According to r2SCAN, RhCaSi [P4/nmm] has a formation energy of -0.89 eV per atom.
At the LDA level, Cd$_{10}$AgCu [P4/mmm] (1/1 superlattice) (remark: doubtful: it includes the strain energy of another functional's geometry) shows a formation energy of 0.05 eV per atom.
At the r²SCAN+D3(BJ)-ATM level, AuCuS$_2$F$_2$ [P2/c] (2/2 superlattice) shows a formation energy of -0.72 eV per atom.
At the r2SCAN level, Ir$_4$Ti$_4$LuGd [P4/mmm] (1/1 superlattice) shows a formation energy of -0.89 eV per atom.
At the MACE-MPA-0 (machine-learned potential) level, Co$_2$Mn [Fd$\bar{3}$m] shows a formation energy of 0.05 eV per atom.
At the HSE06 level, Mo2FeCoIr4 [Pmmm] (2 + 2 superlattice) shows a formation energy of 0.09 eV per atom.
According to PBEsol, Ru$_5$Cr [P4/mmm] has a formation energy of 0.13 eV per atom.
According to r2SCAN, GaInAsSb [P222$_1$] has a formation energy of -0.28 eV per atom.
According to LDA, IrCoTi$_8$ [P2$_1$/m] (2/2 superlattice) (remark: doubtful: it includes the strain energy of another functional's geometry) has a formation energy of -0.31 eV per atom.
At the WC level, Cr3Si-type AuV$_3$ (remark: doubtful: it includes the strain energy of another functional's geometry) shows a formation energy of -0.07 eV per atom.
According to PET-OMat-S (machine-learned potential), AlFe$_3$SiGe [P4/mmm] (1/1 superlattice) has a formation energy of -0.29 eV per atom.
At the SCAN level, SnAgPd$_2$ [Fm$\bar{3}$m] shows a formation energy of -0.38 eV per atom.